Crystal & Case & Theory & Remark & Result \\
\hline
Ni(EtCp)2 adsorbed on Al/Ni-terminated NiAl(110) precovered with 7.3 CH3 per nm² & 1.64 nm² cell & rev-vdW-DF2 & - & adsorbate net charge from Bader charge analysis 0.13 e; work function change upon adsorption, ΔΦ -0.56 eV; wavenumber of the stiffest harmonic adsorbate mode 3152 cm⁻¹ \\
Zr(NMe2)4 adsorbed on Si(111), with one Cl on each top Si atom & molecular adsorption, coverage 0.87 nm⁻² & r2SCAN+rVV10 & the gap nearly closes, so it's sensitive to the cell and method & Q$_{Bader}$(adsorbate), net 0.07 e; adsorption-induced vacuum level shift -0.22 eV \\
hexafluorobutadiene adsorbed on amorphous HfO2 with 6.7 F per nm² & molecular adsorption, coverage 0.84 nm⁻² & r2SCAN+rVV10 & one small patch, and a learned potential made the glass; the surface is metastable, as it has a lower form & Q$_{Bader}$(adsorbate), net 0.02 e; adsorption-induced vacuum level shift -0.82 eV \\
acetylacetone (enol) adsorbed on bare Au(111) & coverage 0.86 per nm², intact & r2SCAN+rVV10 & the real surface's reconstruction is left out & Q$_{Bader}$(adsorbate), net 0.03 e; adsorption-induced work function change -0.67 eV \\
EtOH adsorbed on bare diamond(100), with symmetric dimers (2×1) & molecular adsorption, coverage 0.99 nm⁻² & r2SCAN+rVV10 & a lower magnetic state wasn't used; at best metastable, as a reacted form is lower in r2SCAN+rVV10 & Q$_{Bader}$(adsorbate), net 0.01 e; adsorption-induced vacuum level shift -0.21 eV \\
BCl3 adsorbed on bare TaC(100) & coverage 0.78 per nm², intact & r2SCAN+rVV10 & - & Q$_{Bader}$(adsorbate), net -0.12 e; adsorption-induced work function change 0.42 eV \\
adsorbed CHCHCHCHCC on Rh(100) & - & rev-vdW-DF2 & - & adsorbate net charge from Bader charge analysis -0.65 e; work function shift on adsorption at 1 adsorbate per 1.16 nm² -0.60 eV; wavenumber of the stiffest harmonic adsorbate mode 3042 cm⁻¹ \\
CH$_2$CHCH on Si-precovered (11.5 nm⁻²) Ni-terminated δ-Ni$_2$Si(100), b<a<c & supercell area of 1.05 nm² & rev-vdW-DF2 & the surface itself rearranges & adsorbate net charge from Bader charge analysis -1.26 e; work function change upon adsorption, ΔΦ -0.23 eV; wavenumber of the stiffest harmonic adsorbate mode 3028 cm⁻¹ \\
Co(PF3)4 adsorbed on Co/Si-terminated CoSi(100) precovered with 5.1 P per nm² & 1.56 nm² cell & rev-vdW-DF2 & the surface itself rearranges & adsorbate net charge from Bader charge analysis -0.15 e; work function change upon adsorption, ΔΦ 0.11 eV; wavenumber of the stiffest harmonic adsorbate mode 865 cm⁻¹ \\
NH$_2$ on AlN(10$\bar{1}$0) with every surface Al bonded to one F and every surface N bonded to one H & molecular adsorption, coverage 1.08 nm⁻² & r2SCAN+rVV10 & - & Q$_{Bader}$(adsorbate), net 0.03 e; adsorption-induced vacuum level shift -0.74 eV; absolute Hirshfeld spin moment of the adsorbate 0.94 Bohr magnetons \\
HCl adsorbed on Si-terminated PtSi(011) (axes b < a < c) carrying 6.3 preadsorbed Cl per nm² & supercell area of 1.58 nm² & rev-vdW-DF2 & - & adsorbate net charge from Bader charge analysis -0.01 e; work function change upon adsorption, ΔΦ 0.19 eV; wavenumber of the stiffest harmonic adsorbate mode 2757 cm⁻¹ \\
Mo(CO)₆/hydroxylated bixbyite In₂O₃(111), bridging OH density 3.4 nm⁻² & non-dissociative adsorption, θ = 0.56 nm⁻² & r2SCAN+rVV10 & - & Q$_{Bader}$(adsorbate), net -0.22 e; adsorption-induced vacuum level shift 1.05 eV \\
OH adsorbed on Mo(110) precovered with 1.8 CH2CHCHCH2 per nm² & 1.12 nm² cell & rev-vdW-DF2 & the layer has a lower arrangement that the search missed & adsorbate net charge from Bader charge analysis -0.64 e; work function change upon adsorption, ΔΦ -0.30 eV; wavenumber of the stiffest harmonic adsorbate mode 3619 cm⁻¹ \\
cyclo[C(CH)CCCHCH] ring on Al-terminated D0₂₃-structured ZrAl$_3$(110) & - & rev-vdW-DF2 & - & adsorbate net charge from Bader charge analysis -3.60 e; work function shift on adsorption at 1 adsorbate per 1.47 nm² -0.23 eV; wavenumber of the stiffest harmonic adsorbate mode 3112 cm⁻¹ \\
GaEt3 adsorbed on fluorinated anatase TiO2(101), with 5.2 terminal F and 5.2 bridging F per nm² & molecular adsorption, coverage 0.86 nm⁻² & r2SCAN+rVV10 & partly dissociated, with a bond stretched by over 18%; the gap nearly closes, so it's sensitive to the cell and method & Q$_{Bader}$(adsorbate), net 0.93 e; adsorption-induced vacuum level shift -2.04 eV; absolute Hirshfeld spin moment of the adsorbate 1.01 Bohr magnetons \\
Ru(CO)* on Al/Ru-terminated RuAl(110) & - & rev-vdW-DF2 & some starts fell apart, so it may be short-lived & adsorbate net charge from Bader charge analysis -1.30 e; work function shift on adsorption at 1 adsorbate per 1.01 nm² 0.00 eV; wavenumber of the stiffest harmonic adsorbate mode 1437 cm⁻¹ \\
ZrCl4 adsorbed on bare amorphous Al2O3 & coverage 0.90 per nm², intact & r2SCAN+rVV10 & one small patch, and a learned potential made the glass; at best metastable, as a reacted form is lower in r2SCAN+rVV10 & Q$_{Bader}$(adsorbate), net -0.23 e; adsorption-induced vacuum level shift 0.50 eV \\
SiH3SiH2SiH2 adsorbed on Si-terminated TaSi2(10-12) precovered with 17.7 Ta per nm² & 1.53 nm² cell & rev-vdW-DF2 & a bond is so stretched that an adsorbate may be little more than its pieces; an adsorbed state may be short-lived; the layer has a lower arrangement that the search missed & adsorbate net charge from Bader charge analysis -1.18 e; work function change upon adsorption, ΔΦ -0.14 eV; wavenumber of the stiffest harmonic adsorbate mode 2168 cm⁻¹ \\
HBr adsorption on the bare tetragonal-phase SrTiO$_3$(001) slab, SrO termination & molecular adsorption, coverage 0.83 nm⁻² & r2SCAN+rVV10 & the real surface's reconstruction is left out; at best metastable, as a reacted form is lower in r2SCAN+rVV10 & Q$_{Bader}$(adsorbate), net -0.07 e; adsorption-induced vacuum level shift -0.02 eV \\
H* on Si-terminated Mo$_3$Si(110) with O preadsorbed at a coverage of 17.0 nm⁻² & supercell area of 1.35 nm² & rev-vdW-DF2 & the surface itself rearranges; the layer rearranges into a lower form than its reference; the layer has a lower arrangement that the search missed; the search may have missed a lower arrangement of the layer; may include a further rebuilding of the surface & adsorbate net charge from Bader charge analysis -0.62 e; work function change upon adsorption, ΔΦ -0.27 eV; wavenumber of the stiffest harmonic adsorbate mode 2236 cm⁻¹ \\
AlH(CH$_3$)* on Al/Co-terminated CoAl(110) precovered with 3.3 PF$_3$/nm² & supercell area of 0.91 nm² & rev-vdW-DF2 & a bond is so stretched that an adsorbate may be little more than its pieces & adsorbate net charge from Bader charge analysis 0.79 e; work function change upon adsorption, ΔΦ -0.29 eV; wavenumber of the stiffest harmonic adsorbate mode 3027 cm⁻¹ \\
WBr₅ on the Si-terminated tetragonal WSi₂(112) surface at an initial Br coverage of 5.6 atoms/nm² & 1.24 nm² surface supercell & rev-vdW-DF2 & the surface itself rearranges; the layer rearranges into a higher form than its reference, and a lower one may exist; the layer has a lower arrangement that the search missed & adsorbate net charge from Bader charge analysis -0.30 e; work function change upon adsorption, ΔΦ -0.05 eV; wavenumber of the stiffest harmonic adsorbate mode 278 cm⁻¹ \\
Hf(NH2)CpCl adsorbed on Hf/N-terminated HfN(100) & - & rev-vdW-DF2 & - & adsorbate net charge from Bader charge analysis -0.43 e; work function shift on adsorption at 1 adsorbate per 1.03 nm² 0.01 eV; wavenumber of the stiffest harmonic adsorbate mode 3426 cm⁻¹ \\
CHCHCHCCH adsorbed on Co/Si-terminated CoSi2(110) & - & rev-vdW-DF2 & - & adsorbate net charge from Bader charge analysis -2.31 e; work function shift on adsorption at 1 adsorbate per 1.21 nm² -0.57 eV; wavenumber of the stiffest harmonic adsorbate mode 3029 cm⁻¹ \\
acetic acid adsorbed on α-quartz SiO2(0001) with 9.7 F per nm² & molecular adsorption, coverage 0.70 nm⁻² & r2SCAN+rVV10 & - & Q$_{Bader}$(adsorbate), net 0.03 e; adsorption-induced vacuum level shift -0.49 eV \\
SiH2(NHtBu)2 adsorbed on bare bixbyite Y2O3(111) & molecular adsorption, coverage 0.52 nm⁻² & r2SCAN+rVV10 & - & Q$_{Bader}$(adsorbate), net 0.00 e; adsorption-induced vacuum level shift -0.14 eV \\
NH$_2$NH on NH-precovered Ru(10$\bar{1}$5) (8.9 NH/nm²) & supercell area of 1.35 nm² & rev-vdW-DF2 & - & adsorbate net charge from Bader charge analysis -0.21 e; work function change upon adsorption, ΔΦ -0.48 eV; wavenumber of the stiffest harmonic adsorbate mode 3431 cm⁻¹ \\
NiCp2 adsorbed on Ni/Si-terminated NiSi(111) precovered with 3.9 I per nm² & 1.54 nm² cell & rev-vdW-DF2 & - & adsorbate net charge from Bader charge analysis -0.93 e; work function change upon adsorption, ΔΦ -0.33 eV; wavenumber of the stiffest harmonic adsorbate mode 3156 cm⁻¹ \\
SiH$_3$ on Si-terminated IrSi(011) (cell axes b < a < c) pre-covered with 7.6 Si/nm² & supercell area of 1.57 nm² & rev-vdW-DF2 & - & adsorbate net charge from Bader charge analysis 0.12 e; work function change upon adsorption, ΔΦ -0.06 eV; wavenumber of the stiffest harmonic adsorbate mode 2158 cm⁻¹ \\
CH$_2$CH$_2$OH on Cl-precovered Ir(111) (7.8 Cl/nm²) & supercell area of 1.03 nm² & rev-vdW-DF2 & the layer rearranges into a higher form than its reference, and a lower one may exist; the search may have missed a lower arrangement of the layer & adsorbate net charge from Bader charge analysis 0.05 e; work function change upon adsorption, ΔΦ -0.40 eV; wavenumber of the stiffest harmonic adsorbate mode 3128 cm⁻¹ \\
hexafluoroacetylacetone (enol) adsorbed on hydroxylated rutile SnO2(110), with 4.7 terminal OH and 4.7 bridging OH per nm² & molecular adsorption, coverage 0.78 nm⁻² & r2SCAN+rVV10 & - & Q$_{Bader}$(adsorbate), net -0.02 e; adsorption-induced vacuum level shift -0.06 eV \\
SiCl$_4$ adsorbed on (112)-oriented, Si-terminated tetragonal MoSi$_2$ after prior adsorption of 6.5 Br atoms/nm² & supercell area of 1.24 nm² & rev-vdW-DF2 & the surface itself rearranges; the layer has a lower arrangement that the search missed & adsorbate net charge from Bader charge analysis 0.00 e; work function change upon adsorption, ΔΦ -0.05 eV; wavenumber of the stiffest harmonic adsorbate mode 594 cm⁻¹ \\